Calculated properties

- amorphous mixed oxide of indium, gallium and zinc in the atomic proportions 1:4:1, Ga atom (bonded to 4 O; 2.73 Å from the defect) at interstitial H (charge -1; as a hydroxyl; nearest metals In at 2.4 Å, Ga at 2.5 Å, Ga at 2.7 Å, In at 2.8 Å and In at 2.8 Å): LAK on r²SCAN geometries (remark: such values missed their lab check; a learned potential made the glass; metals trap two of the electrons, and in HSE06 such forms are almost never as stable as charge +1; includes a lasting rearrangement of the glass) C_Q(⁷¹Ga) -8.5 MHz
- amorphous ternary oxide containing gallium and zinc in a mole ratio of 5 to 1, Ga atom (bonded to 4 O at 1.83 to 1.88 Å), melt-quench model no. 5, without defects: LAK on r²SCAN geometries (remark: such values missed their lab check; a learned potential made the glass) C_Q(⁷¹Ga) -7.5 MHz
- amorphous ternary oxide containing indium and gallium in a mole ratio of 2 to 1, Ga atom (bonded to 4 O at 1.83 to 1.95 Å), melt-quench model no. 7, without defects: r²SCAN with semicore states (remark: such values missed their lab check; a learned potential made the glass) C_Q(⁷¹Ga) 30.2 MHz
- amorphous mixed oxide of indium, gallium and zinc in the atomic proportions 2:3:1, Ga atom (bonded to 5 O; 3.51 Å from the defect) at an O vacancy (charge +2; the missing O was bonded to 1 In, 1 Ga and 1 Zn; nearest metals Zn at 1.7 Å, Ga at 1.9 Å, In at 2.3 Å, Ga at 3.5 Å and Ga at 3.8 Å): HSE06 on r²SCAN geometries (remark: such values missed their lab check; a learned potential made the glass) C_Q(⁷¹Ga) 13.0 MHz
- amorphous In-Ga oxide (In:Ga = 3:1), Ga atom (bonded to 4 O; 3.64 Å from the defect) at an O vacancy (charge +2; the missing O was bonded to 3 In and 1 Ga; nearest metals In at 1.9 Å, In at 2.2 Å, Ga at 2.4 Å, In at 2.6 Å and In at 3.3 Å): HSE06 on r²SCAN geometries (remark: such values missed their lab check; a learned potential made the glass) C_Q(⁷¹Ga) 27.3 MHz
- amorphous ternary oxide containing gallium and zinc in a mole ratio of 2 to 1, Ga atom (bonded to 5 O; 3.59 Å from the defect) at an O vacancy holding one H (charge +1; as H on metal; the missing O was bonded to 3 Ga; nearest metals Ga at 1.7 Å, Ga at 2.1 Å, Ga at 3.0 Å, Ga at 3.0 Å and Zn at 3.1 Å): LAK on r²SCAN geometries (remark: such values missed their lab check; a learned potential made the glass) C_Q(⁷¹Ga) 18.9 MHz
- amorphous ternary oxide containing gallium and zinc in a mole ratio of 1 to 5, Ga atom (bonded to 4 O; 3.69 Å from the defect) at an O vacancy holding two H (charge 0; as two H on metals; the missing O was bonded to 1 Ga and 3 Zn; nearest metals Zn at 1.6 Å, Ga at 2.0 Å, Zn at 2.2 Å, Zn at 2.3 Å and Ga at 3.3 Å): r2SCAN (remark: such values missed their lab check; a learned potential made the glass) C_Q(⁷¹Ga) 16.3 MHz, quadrupolar asymmetry parameter ηQ 0.23
- amorphous In-Ga oxide (In:Ga = 1:2), Ga atom (bonded to 4 O; 3.54 Å from the defect) at interstitial H (charge -1; as a hydroxyl; nearest metals Ga at 2.5 Å, Ga at 2.6 Å, In at 2.9 Å, In at 3.1 Å and Ga at 3.3 Å): HSE06 on r²SCAN geometries (remark: such values missed their lab check; a learned potential made the glass; it may ionize in a larger cell; metals trap two of the electrons, and in HSE06 such forms are almost never as stable as charge +1) C_Q(⁷¹Ga) 14.8 MHz
- amorphous ternary oxide containing gallium and zinc in a mole ratio of 1 to 1, Ga atom (bonded to 4 O; 3.22 Å from the defect) at an O vacancy (charge 0; the missing O was bonded to 2 Ga and 1 Zn; nearest metals Ga at 1.6 Å, Zn at 1.7 Å, Ga at 2.8 Å, Zn at 3.0 Å and Ga at 3.2 Å): LAK on r²SCAN geometries (remark: such values missed their lab check; a learned potential made the glass) C_Q(⁷¹Ga) 13.7 MHz
- amorphous Ga2O3 (a-Ga2O3), Ga atom (bonded to 5 O; to 4 O without the defect; 3.41 Å from the defect) at an O vacancy (charge +2; the missing O was bonded to 3 Ga; nearest metals Ga at 1.8 Å, Ga at 2.1 Å, Ga at 2.4 Å, Ga at 2.8 Å and Ga at 3.3 Å): LAK on r²SCAN geometries (remark: such values missed their lab check; a learned potential made the glass; the structure isn't a minimum in HSE06; includes a lasting rearrangement of the glass) C_Q(⁷¹Ga) -18.4 MHz
- amorphous ternary oxide containing indium and gallium in a mole ratio of 1 to 1, Ga atom (bonded to 4 O at 1.81 to 1.90 Å), melt-quench model no. 5, without defects: r²SCAN with semicore states (remark: such values missed their lab check; a learned potential made the glass; the sign means little, as η is near 1) C_Q(⁷¹Ga) -14.6 MHz
- amorphous ternary oxide containing gallium and zinc in a mole ratio of 1 to 2, Ga atom (bonded to 4 O; 2.96 Å from the defect) at interstitial H (charge -1; as a hydroxyl; nearest metals Zn at 2.5 Å, Ga at 2.5 Å, Zn at 2.6 Å, Ga at 2.7 Å and Zn at 2.8 Å): LAK on r²SCAN geometries (remark: such values missed their lab check; a learned potential made the glass; it may ionize in a larger cell; metals trap two of the electrons, and in HSE06 such forms are almost never as stable as charge +1) C_Q(⁷¹Ga) 7.4 MHz
- amorphous mixed oxide of indium, gallium and zinc in the atomic proportions 2:1:1, Ga atom (bonded to 4 O; 3.22 Å from the defect) at an O vacancy with one H 2.1 Å away (charge -1; as H on metal; the missing O was bonded to 2 In and 1 Ga; the metals nearest to the vacant site are Ga at 1.5 Å, In at 1.7 Å, In at 2.3 Å, Ga at 3.8 Å and In at 3.9 Å): LAK on r²SCAN geometries (remark: such values missed their lab check; a learned potential made the glass; metals trap two of the electrons, and in HSE06 such forms are almost never as stable as charge +1) C_Q(⁷¹Ga) 17.3 MHz
- amorphous mixed oxide of indium, gallium and zinc in the atomic proportions 1:1:2, Ga atom (neighbours O at 1.81, 1.84 and 1.85 Å; H at 1.69 Å; nearest metal Zn at 2.87 Å; 1.69 Å from the defect) at an O vacancy with one H 3.4 Å away (charge -1; as H on metal; the missing O was bonded to 1 Ga and 3 Zn; the metals nearest to the vacant site are Zn at 1.5 Å, Ga at 1.6 Å, Zn at 2.8 Å, Zn at 3.3 Å and Zn at 3.4 Å): LAK on r²SCAN geometries (remark: such values missed their lab check; a learned potential made the glass; metals trap two of the electrons, and in HSE06 such forms are almost never as stable as charge +1; the sign means little, as η is near 1) C_Q(⁷¹Ga) -16.0 MHz, quadrupolar asymmetry parameter ηQ 0.90
- amorphous ternary oxide containing indium and gallium in a mole ratio of 1 to 5, Ga atom (bonded to 4 O; 3.88 Å from the defect) at interstitial H (charge -1; as H on metal; nearest metals Ga at 1.6 Å, Ga at 2.9 Å, In at 3.4 Å, In at 3.4 Å and Ga at 3.5 Å): r2SCAN (remark: such values missed their lab check; a learned potential made the glass; usually not the lowest form at this charge) C_Q(⁷¹Ga) -16.2 MHz, quadrupolar asymmetry parameter ηQ 0.43
- InGaZnO4 quenched into the amorphous state at 3 K ps⁻¹, Ga atom (bonded to 4 O; 3.09 Å from the defect) at an O vacancy holding one H (charge -1; as H on metal; the missing O was bonded to 2 In and 1 Zn; nearest metals In at 1.8 Å, In at 1.9 Å, Zn at 2.2 Å, Ga at 3.3 Å and Zn at 3.5 Å): LAK on r²SCAN geometries (remark: such values missed their lab check; a learned potential made the glass; it may ionize in a larger cell; metals trap two of the electrons, and in HSE06 such forms are almost never as stable as charge +1) C_Q(⁷¹Ga) 15.9 MHz
- amorphous mixed oxide of indium, gallium and zinc in the atomic proportions 1:3:2, Ga atom (bonded to 4 O; 3.42 Å from the defect) at interstitial H (charge -1; as a hydroxyl; nearest metals Ga at 2.4 Å, Ga at 2.7 Å, Ga at 2.7 Å, Zn at 2.7 Å and Zn at 2.7 Å): r2SCAN (remark: such values missed their lab check; a learned potential made the glass; metals trap two of the electrons, and in HSE06 such forms are almost never as stable as charge +1; includes a lasting rearrangement of the glass; the sign means little, as η is near 1) C_Q(⁷¹Ga) -8.9 MHz, quadrupolar asymmetry parameter ηQ 0.91
- amorphous mixed oxide of indium, gallium and zinc in the atomic proportions 3:2:1, Ga atom (bonded to 4 O; 3.13 Å from the defect) at an O vacancy holding one H (charge -1; as H on metal; the missing O was bonded to 1 In, 1 Ga and 1 Zn; nearest metals In at 1.7 Å, Ga at 1.8 Å, Ga at 2.7 Å, Ga at 3.1 Å and In at 3.7 Å): r2SCAN (remark: such values missed their lab check; a learned potential made the glass; metals trap two of the electrons, and in HSE06 such forms are almost never as stable as charge +1; includes a lasting rearrangement of the glass) C_Q(⁷¹Ga) 18.9 MHz, quadrupolar asymmetry parameter ηQ 0.39
- amorphous mixed oxide of indium, gallium and zinc in the atomic proportions 1:3:6, Ga atom (bonded to 4 O; 2.90 Å from the defect) at an O vacancy holding two H (charge +2; as one H on metal and a hydroxyl; the missing O was bonded to 1 Ga and 3 Zn; nearest metals Ga at 1.6 Å, Zn at 2.1 Å, Zn at 2.1 Å, Zn at 2.6 Å and In at 3.4 Å): r2SCAN (remark: such values missed their lab check; a learned potential made the glass) C_Q(⁷¹Ga) -11.9 MHz, quadrupolar asymmetry parameter ηQ 0.58
- amorphous mixed oxide of indium, gallium and zinc in the atomic proportions 2:1:3, Ga atom (bonded to 4 O; 3.69 Å from the defect) at an O vacancy (charge +2; the missing O was bonded to 2 In and 2 Zn; nearest metals Zn at 2.1 Å, In at 2.3 Å, In at 2.3 Å, Zn at 2.4 Å and Zn at 3.5 Å): HSE06 on r²SCAN geometries (remark: such values missed their lab check; a learned potential made the glass; the sign means little, as η is near 1) C_Q(⁷¹Ga) 11.9 MHz
- amorphous mixed oxide of indium, gallium and zinc in the atomic proportions 1:1:4, Ga atom (bonded to 5 O; 3.89 Å from the defect) at an O vacancy with one H 4.2 Å away (charge -1; as H on metal; the missing O was bonded to 1 In and 3 Zn; the metals nearest to the vacant site are Ga at 1.5 Å, In at 1.8 Å, Zn at 2.5 Å, Zn at 2.6 Å and Zn at 3.3 Å): HSE06 on r²SCAN geometries (remark: such values missed their lab check; a learned potential made the glass; metals trap two of the electrons, and in HSE06 such forms are almost never as stable as charge +1) C_Q(⁷¹Ga) -16.4 MHz
- amorphous In-Ga-Zn oxide (In:Ga:Zn = 3:1:1), Ga atom (bonded to 4 O; 3.20 Å from the defect) at an O vacancy with one H 2.9 Å away (charge -1; as H on metal; the missing O was bonded to 2 In, 1 Ga and 1 Zn; the metals nearest to the vacant site are Ga at 1.4 Å, In at 2.0 Å, In at 2.2 Å, Zn at 2.4 Å and Ga at 3.2 Å): r2SCAN (remark: such values missed their lab check; a learned potential made the glass; the structure isn't a minimum in HSE06; it may ionize in a larger cell; metals trap two of the electrons, and in HSE06 such forms are almost never as stable as charge +1) C_Q(⁷¹Ga) -13.2 MHz, quadrupolar asymmetry parameter ηQ 0.77